Simulation summary

| compound | space group | case | method | remark | result |
|---|---|---|---|---|---|
| CuAu3 | I-43m | (111) surface | DFT (r2SCAN) | - | surface energy σ 0.98 J m-2 |
| Tc3CrTi2 | Cmmm, orthorhombic | - | DFT (r2SCAN) | - | V/N 14.1 Å3/atom |
| BeCa16Ba7Br48 | P31m, trigonal | - | DFT (r2SCAN) | - | B0 18 GPa |
| Pt2CsTe3 | Pmmn, orthorhombic | - | r²SCAN+rVV10 | - | lowest formation energy of an AB + BA antisite defect pair 0.89 eV |
| RaB6 | Pm-3m, cubic | - | r²SCAN+rVV10 | - | elastic shear modulus 143 GPa; modulus of elasticity 326 GPa |
| Nb2ZrCl6(100) | P-1, triclinic | - | r²SCAN+rVV10 | - | surface energy σ 0.23 J m-2 |
| WTi2B5 | Cmcm, orthorhombic | - | DFT (r2SCAN) | - | mass density 7.73 g/cm³; signed distance to the hull of all other phases (positive above) 3 meV atom⁻¹; cohesive energy of the solid 6.96 eV atom⁻¹; total DOS at the Fermi energy 0.21 per eV per atom |
| Al2Ag2Se3S | C2, monoclinic | - | r²SCANh | - | computed Eg (direct) 2.60 eV; bandgap calculated with spin–orbit coupling (SOC) 2.57 eV; mass density 4.73 g/cm³; signed distance to the hull of all other phases (positive above) 3 meV atom⁻¹ |
| Rb2LiAlAs2 | Ibam | - | r²SCAN+rVV10 | - | V/N 26.3 Å3/atom |
| TiCdCu2S4 | P-42m, tetragonal | - | DFT (r2SCAN) | - | enthalpy of formation -0.80 eV atom⁻¹ |
| PdBaS2 | Cmcm, orthorhombic | - | hybrid DFT (HSE06) | - | computed electronic band gap 1.32 eV |
| AgCaSF | Pcca, orthorhombic | - | hybrid DFT (HSE06) | - | computed electronic band gap 3.26 eV |
| ReCuO4 | I41/a, tetragonal | - | r²SCAN+U+rVV10 | - | computed electronic band gap 0.83 eV |
| HfThO4(010) | C2/c, monoclinic | - | DFT (r2SCAN) | about 0.9 eV less on a face of like energy | ionisation energy I at the semilocal level 7.60 eV; electron affinity (semilocal DFT) 2.42 eV |
| TiAl2Se4 | P-3m1, trigonal | - | r²SCAN+rVV10 | the magnetic order is undecided | total magnetic moment per atom 0.00 μ_B/atom |
| inverse Heusler CoFe2Ge(111) | - | - | DFT (r2SCAN) | - | surface energy σ 2.04 J m-2 |
| Sn5In2Ru8Ta3BaCs | Pmmm, orthorhombic | - | r²SCAN+rVV10 | - | elastic shear modulus 75 GPa; modulus of elasticity 190 GPa |
| PbCs2Se2(111) | P21/c, monoclinic | - | r²SCAN+rVV10 | perhaps lowered by a distortion | surface energy σ 0.24 J m-2 |
| TiSb | P213 | - | DFT (r2SCAN) | - | total magnetic moment per atom 0.00 μ_B/atom |
| InAlO3 | R3c | - | DFT (r2SCAN) | - | V/N 10.2 Å3/atom |
| Pa2Pt2Y2Ce7O24 | Immm, orthorhombic | - | DFT (r2SCAN) | - | V/N 13.1 Å3/atom |
| Th4La2Ca3Sb9 | Immm, orthorhombic | - | DFT (r2SCAN) | - | B0 58 GPa |
| SrCa3Se4 | Pm-3m | - | an optimally tuned hybrid with spin-orbit coupling | - | computed electronic band gap 3.68 eV |
| Ni8Sc3Si4 | Fm-3m, cubic | - | a learned potential, on slabs that it relaxed and DFT didn't | - | Wulff-averaged surface energy from slabs optimized by a machine learning interatomic potential without DFT relaxation 2.12 J m-2; percentage area of the dominant form in the equilibrium habit, from slabs optimised with a machine-learned interatomic potential and not DFT 56 %; flatness of the Wulff construction from slabs optimized with a machine-learned interatomic potential and not with DFT 1; equilibrium morphology elongation (slabs optimised with an ML potential, not with DFT) 1; sphericity of the equilibrium crystal shape from slabs relaxed with a machine-learning potential rather than DFT 0.97 |
| rutile GeO2 | - | - | r²SCAN0 | - | total magnetic moment per atom 0.00 μ_B/atom |
| HoCuZn2O4 | P-3m1 | - | hybrid DFT (HSE06) | 4f levels left out | computed Eg (direct) 3.55 eV |
| Al3Ni2Li2 | I4/mmm, tetragonal | - | DFT (r2SCAN) | - | B0 53 GPa |
| ordered Hf0.5Zr0.5O2 | P21/c, monoclinic | - | hybrid DFT (HSE06) | - | wavenumber of the strongest Raman band above 50 cm⁻¹ at the HSE06 level 505 cm⁻¹; absolute Raman efficiency of the dominant line above 50 cm⁻¹ at the HSE06 level 56.4 10⁻⁹ per cm and steradian; HSE06-calculated total Raman efficiency S_tot for shifts above 50 cm⁻¹ without LO lines 490.3 10⁻⁹ per cm and steradian; integrated intensity of the strongest Raman mode normalized to the total spectral area, calculated with HSE06 12 %; highest Γ-point phonon frequency without LO–TO splitting (HSE06) 801 cm⁻¹ |
| Ga2BeSm2O7(301) | P-421m, tetragonal | - | DFT (r2SCAN) | - | surface energy σ 1.36 J m-2 |
| Mo3Hg2I7Br | P-1, triclinic | - | r²SCAN+rVV10 | - | Wulff shape elongation 1.04; equilibrium crystal shape (ECS) flatness 1.32; surface area fraction of the dominant form on the equilibrium crystal shape 28 %; Wulff-averaged surface energy 0.17 J m-2; 5 nm particle formation energy -0.376 eV atom⁻¹ |
| SnZnCs2Se4 | P2/c, monoclinic | - | r²SCAN+rVV10 | - | B0 16 GPa |
| Sc2C | P-3m1, trigonal | - | DFT (r2SCAN) | - | mass density 3.13 g/cm³; signed distance to the hull of all other phases (positive above) 26 meV atom⁻¹; cohesive energy of the solid 5.78 eV atom⁻¹; total DOS at the Fermi energy 0.45 per eV per atom |